Computed values

| Formula | Case | Theory | Remark | Electron capture cross section by direct multiphonon emission at 300 K for the defect in charge state -1 [cm²] |
|---|---|---|---|---|
| diamond (C) | Ni(C) center, spin state with total moment 3 μB for defect charge -1 and 2 μB for defect charge -2 | r2SCAN + one-dimensional multiphonon theory with HSE06 coupling | the carrier changes its orbital on the way; from an extrapolated curve; other routes probably dominate; such values missed their lab check badly, and real capture can be far faster | 1.2e-19 |